Simulation summary

Task: estimate the r2SCAN+D3(BJ)-ATM result for Ca6In2O in Fm-3m (-1% biaxial strain parallel to (110)).
Answer: DOS within ~0.2 eV of E_F 0.996 states/eV per atom, strain energy 1.388 meV atom⁻¹ and average in-plane normal stress (+ tensile, − compressive) -0.842 GPa

Q: What does OFR2 give for C8H4F2O2 in C2/c?
A: The calculated electronic band gap is 3.4 eV.

Task: estimate the evGW0@r2SCAN result for As2SnTeSe4 in P1 (on the lattice of Sb2SnTeSe4).
Answer: calculated E_g^dir 2.085 eV

Q: What does vdW-DF-cx give for In2Si in Fm-3m?
A: The average v_F is 9.136 10⁵ m/s.